Simulation summary

compound & symmetry & system & method & remark & result \\
\hline
splitting of surface-bound N$_2$H$_4$ into 2 surface-bound NH$_2$ fragments on iridium(111) with a pre-existing chlorine coverage of 7.8 atoms per nm² & - & supercell area of 1.03 nm² & r²SCAN+rVV10//rev-vdW-DF2 & the same calculation in rev-vdW-DF2 missed its lab check on clean surfaces' barriers; the search may have missed a lower arrangement of the layer; the saddle is mainly another motion than the bond's breaking & energy of the transition state less that on the clean surface, both relative to the gas 0.44 eV \\
gaseous MnCl3 & - & name: manganese trichloride & G0W0@ωB97X-D3(BJ)//ωB97X-D3(BJ) & not checked against measurements & binding energy of occupied level 13 (counted from the highest, with levels of like energy grouped) 14.3 eV; binding energy of occupied level 14 (counted from the highest, with levels of like energy grouped) 14.4 eV; binding energy of occupied level 15 (counted from the highest, with levels of like energy grouped) 14.8 eV; binding energy of occupied level 16 (counted from the highest, with levels of like energy grouped) 15.1 eV; binding energy of occupied level 17 (counted from the highest, with levels of like energy grouped) 15.4 eV; binding energy of occupied level 18 (counted from the highest, with levels of like energy grouped) 25.0 eV \\
diamond(111), with one H on each top C atom & - & O atom (in ClMoO2; bonded to Mo; one of 2 alike) of the adsorbed product of the step C-H* + MoO2Cl2 → C-MoO2Cl* + HCl, coverage 1.14 per nm² & HSE06 ΔSCF on r²SCAN+rVV10 geometries & not checked against measurements; the product may have lower forms; less sure, as electrons probably drifted into a level that the hole pulls down & core-level O 1s binding-energy shift (relative to O bonded to Mo in gaseous MoO2Cl2) -3.33 eV \\
CHOH adsorbed on Al-terminated NiAl(100) & - & - & rev-vdW-DF2 & this method missed its lab check & formation energy (against CH4(g), H2O(g) and H2(g)) 0.82 eV \\
a-In-Zn-O (cation ratio In:Zn = 2:1) & - & O atom (bonded to 3 In and 1 Zn; 2.97 Å from the defect) at two interstitial H from a split H2 (charge 0; as one H on metal and a hydroxyl; the metals nearest to either H are Zn at 1.8 Å, In at 2.0 Å, Zn at 2.5 Å, In at 2.6 Å and In at 2.6 Å) & r²SCAN & not checked against measurements; a learned potential made the glass; with the core hole its sign may differ & initial-state O 1s binding-energy shift (relative to its element's mean in the defect-free film) 0.42 eV; initial-state O 1s binding-energy shift (relative to the same atom without the defect) 0.14 eV \\
bare GaN(10-10) & - & N atom (bonded to N, and to N of the surface) of intact adsorbed N2O, coverage 1.01 per nm² & PBEsol ΔSCF on r²SCAN+rVV10 geometries & its lab check passed, but had no case like this & core-level N 1s binding energy (from the vacuum level of the adsorbate-free surface, calibrated to one measured line) 404.77 eV; core-level N 1s binding-energy shift (relative to the substrate's own line) 2.69 eV \\
a-In-Zn-O (cation ratio In:Zn = 1:5) & - & O atom (of a hydroxyl; neighbours Zn at 1.92 Å (which has 4 O), Zn at 1.93 Å (3 O); H at 0.994 Å; 0.99 Å from the defect) at interstitial H (charge -1; as a hydroxyl; nearest metals Zn at 2.5 Å, Zn at 2.5 Å, Zn at 2.5 Å, Zn at 2.6 Å and Zn at 3.1 Å) & r²SCAN & not checked against measurements; a learned potential made the glass; it may ionize in a larger cell; metals trap two of the electrons, and in HSE06 such forms are almost never as stable as charge +1; without the cell's charged background, about 0.2 eV higher per unit of positive charge; with the core hole its sign may differ & initial-state O 1s binding-energy shift (relative to its element's mean in the defect-free film) -0.41 eV; initial-state O 1s binding-energy shift (relative to the same atom without the defect) -0.71 eV \\
isolated Pd adatom on the bare TiC(100) surface & - & without surface reaction & PBEsol & the same calculation in r2SCAN+rVV10 missed its lab check & binding energy against the free atom (positive if bound) 3.59 eV \\
Hhfac adsorbed on Al/Cu-terminated η2-CuAl(001) (axes b < c < a) & - & Hhfac: hexafluoroacetylacetone (enol) & detailed balance with unit sticking on optB88-vdW//rev-vdW-DF2 & the same calculation in rev-vdW-DF2 missed its lab check on binding energies & log10 of the desorption rate constant in s⁻¹ (200 °C) -14.7; log10 of the desorption rate constant in s⁻¹ (300 °C) -8.8; log10 of the desorption rate constant in s⁻¹ (400 °C) -4.7 \\
bare Ta(110) & - & C atom (in C2H4; bonded to 2 H and C, and to 2 Ta of the surface; one of 2 alike) of the adsorbed product of the step Et* → CH2=CH2* + H* (earlier: Et is adsorbed alone), coverage 0.81 per nm² & r²SCAN ΔSCF on r²SCAN+rVV10 geometries & the product may have lower forms & core-level C 1s binding energy (from the Fermi level, calibrated to one measured line) 284.07 eV \\
Si3≡Si• dangling bond near the HfO$_2$/Si(001) interface & - & 0.7 Å into the Si from interface 2, the lower (001) face of Si against HfO2, total charge -1, reaction: Si-H → bare Si + H in a nearby bond & r²SCAN & one path at one site in one model; only H's modes are counted, with one too many at the saddle; the same calculation in HSE06 missed its lab check & zero-point correction to the forward barrier (with hydrogen) -0.008 eV; zero-point correction to the forward barrier (with deuterium) -0.005 eV; zero-point correction to the reverse barrier (with hydrogen) -0.009 eV; zero-point correction to the reverse barrier (with deuterium) -0.006 eV; zero-point correction to the reaction energy (with hydrogen) 0.001 eV; zero-point correction to the reaction energy (with deuterium) 0.001 eV \\
vapor-phase conversion of HfH$_3$(CH$_3$O) and SiH$_4$ into HfH$_4$ and SiH$_3$OCH$_3$ by exchange of ligands & - & - & CCSD(T)//ωB97X-D3(BJ) & not checked against measurements & reaction enthalpy at 298 K 147.8 kJ/mol \\
an extra Ag atom in amorphous SiO2 with one OH group to six Si & - & charge +1, mean over cells & HSE06 on r²SCAN geometries & not checked against measurements; the glass is a bond-switching model & barrier to migrate 10 Å from its lowest site 0.56 eV \\
the gas-phase protolysis WO2(OH)Cl + H2O → WO2(OH)2 + HCl & - & - & PW6B95-D3(BJ)//ωB97X-D3(BJ) & the same calculation in ωB97M-V missed its lab check on transition metals' reaction enthalpies & reaction enthalpy at 298 K 19.9 kJ/mol \\
hydroxylated (-111) surface of monoclinic HfO$_2$ with 2.3 terminal OH/nm² and 2.3 bridging OH/nm² & - & band of the antisymmetric Ru-C stretch of CH bonded to two C and Ru (one mode per cell) at the reacting site after the step O-H* + RuCp2 → O-Ru(C5H5)* + CpH, 1.3 nm² surface cell & rev-vdW-DF2 & the product may have lower forms & mean length of the stretching bonds 2.152 Å \\
hydroxylated hexagonal La$_2$O$_3$(0001) (10.0 OH/nm²) & - & O atom (in HO2; bonded to H and O, and to La of the surface; donating an H bond to O) of the adsorbed product of the step OH* + H2O2 → OOH* + H2O, adsorption density 0.83 nm⁻² & r²SCAN+rVV10 & one of several forms of this termination; the surface is metastable, as it has a lower form; the product may have lower forms & bond length O-H 1.02 Å; bond length O-O 1.47 Å; bond length O-La (to the surface) 2.56 Å; hydrogen-bond length from H to its acceptor (donated to O) 1.60 Å; height above the adsorbate-free surface's top heavy atom 0.6 Å \\
gaseous SO3 & - & name: sulfur trioxide & binary-encounter-Bethe (BEB) theory on G0W0 levels//ωB97X-D3(BJ) & not checked against measurements & electron energy at the peak of the ionization cross section 100 eV \\
gaseous Sn(NCO)4 & - & name: tetrakis(isocyanato)tin & binary-encounter-Bethe (BEB) theory on G0W0 levels//ωB97X-D3(BJ) & not checked against measurements & total electron-impact ionization cross section at 100 eV 20.2 Å²; total electron-impact ionization cross section at 200 eV 17.2 Å²; total electron-impact ionization cross section at 500 eV 10.7 Å²; total electron-impact ionization cross section at 1000 eV 6.60 Å² \\
Ag diffusion along the Σ17 (410)[001] symmetric tilt grain boundary in fcc Cu & - & - & RPBE & the same calculation in r2SCAN missed its lab check & activation energy including any defect formation (along [1-40]) 1.80 eV \\
Si(110), with one H on each top Si atom & - & etch step (*Si)(*SiH)2SiBr + HBr(g) → (*Si)(*SiH)SiBr2 + *SiH2 (HBr breaking the Si-Si chain bond), 1.25 nm² cell & r²SCAN+rVV10 & - & length of the new Si-Br bond in the product 2.28 Å; length of the new Si-H bond in the product 1.51 Å \\
h-BN & P6$_3$/mmc & aluminum–silicon defect pair (Al$_{\mathrm{B}}$–Si$_{\mathrm{B}}$), at the measured lattice, charge 0, spin 1/2, about C1 symmetry, nucleus: B with 3 N at 1.43 to 1.46 Å, 2.62 Å from the atom with the most spin & r²SCAN on HSE06 geometries & in a test radical the isotropic part was over 25% off the all-electron value & isotropic ¹¹B hyperfine coupling a -1.54 MHz; axial ¹¹B hyperfine coupling b (A∥ = a + 2b) 0.61 MHz \\
reaction Ru(C2H5)Cp(CO)2* → Ru(C2H5)(CO)2* + (Cp)* on Ru(10-15) precovered with 8.9 CO per nm² & - & supercell area of 1.69 nm² & rev-vdW-DF2 & this method missed its lab check on clean surfaces' barriers; the barrier may be far too high, as the path may not begin at the reactant's lowest pose; any barrier to entering the layer is left out; DFT didn't follow the whole path & energy of the transition state relative to the gas-phase reactant -1.24 eV \\
a-In-Zn-O (cation ratio In:Zn = 5:1) & - & In atom (bonded to 6 O; to 5 O without the defect; 2.74 Å from the defect) at interstitial H (charge -1; as a hydroxyl; nearest metals In at 2.7 Å, In at 2.7 Å, In at 2.9 Å, In at 3.3 Å and In at 3.3 Å) & HSE06 on r²SCAN geometries & such values missed their lab check, which had only other elements; a learned potential made the glass; metals trap two of the electrons, and in HSE06 such forms are almost never as stable as charge +1; includes a lasting rearrangement of the glass & quadrupole coupling C_Q of ¹¹⁵In -284 MHz \\
a-In-Ga-O (cation ratio In:Ga = 1:1) & - & O atom (bonded to 1 In and 2 Ga; 3.92 Å from the defect) at interstitial H (charge -1; as a hydroxyl; nearest metals Ga at 2.3 Å, Ga at 2.5 Å, In at 2.6 Å, Ga at 2.6 Å and In at 2.9 Å) & HSE06 on r²SCAN geometries & such values missed their lab check; a learned potential made the glass; metals trap two of the electrons, and in HSE06 such forms are almost never as stable as charge +1; includes a lasting rearrangement of the glass & quadrupole coupling C_Q of ¹⁷O 3.10 MHz \\
gaseous Zn(NEt2)2 & - & name: bis(diethylamido)zinc & G0W0@ωB97X-D3(BJ)//ωB97X-D3(BJ) & - & binding energy of occupied level 1 (counted from the highest, with levels of like energy grouped) 7.7 eV \\
AlN & - & germanium–scandium defect pair (Ge$_{\mathrm{Al}}$–Sc$_{\mathrm{Al}}$), charge 0, spin 1/2, about C1 symmetry, nucleus: N with 2 Al at 1.84 to 1.86 Å, 1 Ge at 1.89 Å and 1 Sc at 2.08 Å, 1.89 Å from the atom with the most spin & HSE06 & this charge is never the stable one & principal ¹⁴N hyperfine value (smallest in size) 30.5 MHz; principal ¹⁴N hyperfine value (middle in size) 30.7 MHz; principal ¹⁴N hyperfine value (largest in size) 46.0 MHz; core-polarization part of the isotropic ¹⁴N hyperfine coupling -4.35 MHz \\
short-circuited TiN(111)/Pca2_1-Hf$_{0.5}$Zr$_{0.5}$O$_2$(001)/TiN(111) heterostructure with each electrode terminated by its Ti plane & - & 8 cation planes thick, ordered alloy, rock-salt TiN strained to fit the film, abrupt single-domain model, polarization counted from cubic fluorite, with 1/2 N added for each outermost cation at its top interface, at the bottom electrode & TASK on r²SCAN+rVV10 geometries & the same calculation in r2SCAN+rVV10 missed its lab check; a band edge is near the Fermi level in r2SCAN+rVV10, so carriers may spill into the film; electrons in the film probably pin an interface's barrier; includes any change in the interface's bonding & change in the electron barrier on polarization switching (pointing away from the electrode minus toward it) 0.55 eV \\
Re & P6$_3$/mmc & O–vacancy complex, O coordination: 3 Re, incl. E$_f$(vacancy), O source: H$_2$O, H$_2$ released & r²SCAN & not checked against measurements & solution energy (without zero-point energy) 3.60 eV; solution energy (with zero-point energy) 3.38 eV \\
TaSi2 & P6222 & C trapped at a vacancy of Ta & r²SCAN+rVV10 on rescaled r²SCAN geometries & not checked against measurements & log10 of the vacancies per host atom needed to trap half of the C (100 °C) -15.8; log10 of the vacancies per host atom needed to trap half of the C (400 °C) -9.2; log10 of the vacancies per host atom needed to trap half of the C (800 °C) -6.1 \\
WSi2 & I4/mmm & free-standing 1.14 nm thick (110) film, 5 atomic layers, with 5.6 N atoms/nm² adsorbed in an ordered layer on the top face & r²SCAN & - & density of states at the Fermi level (per atom of the conductor) 0.494 states/(eV atom) \\
the gas-phase dissociative electron attachment e⁻ + TiH(vinyl)3 → TiH(vinyl)2 + C2H3⁻ & - & - & CCSD(T)//ωB97X-D3(BJ) & not checked against measurements; some of this molecule's thresholds have a large triples correction & thermochemical threshold energy at 0 K 2.31 eV \\
a-InGaZnO (In:Ga:Zn = 1:3:6) & - & Zn atom (bonded to 3 O; 3.98 Å from the defect) at an O vacancy holding two H (charge 0; as two H on metals; the missing O was bonded to 1 Ga and 3 Zn; nearest metals Ga at 1.6 Å, Zn at 2.1 Å, Zn at 2.2 Å, Zn at 2.7 Å and Zn at 3.4 Å) & r²SCAN & not checked against measurements; a learned potential made the glass; with the core hole its sign may differ & initial-state Zn 1s binding-energy shift (relative to its element's mean in the defect-free film) 0.32 eV; initial-state Zn 1s binding-energy shift (relative to the same atom without the defect) 0.02 eV \\